With DFT (PBEsol), we obtain for Si₃BC₃N (R3m) a density ρ of 3.17 g/cm^3 and a decomposition energy (negative if stable) of 171 meV atom⁻¹.
With Boltzmann equation in the hybrid HSE06, we obtain for Ba₂AlTaO₆ (Fm3̄m) (temperature: 300) a directionally averaged HSE06 κL at room temperature of 8.2 W m⁻¹ K⁻¹, a lattice thermal conductivity along the least conductive direction at room temperature (BTE, HSE06) of 8.16 W m⁻¹ K⁻¹, a HSE06 Boltzmann-transport lattice thermal conductivity anisotropy (highest/lowest direction) at room temperature of 1.00, a mode-averaged relative phonon linewidth ⟨Γ/ω⟩ (HSE06 + BTE, 300 K) of 1.81 % and a wave-like tunneling fraction of κL at room temperature from the Boltzmann transport equation with HSE06 of 4.81 %.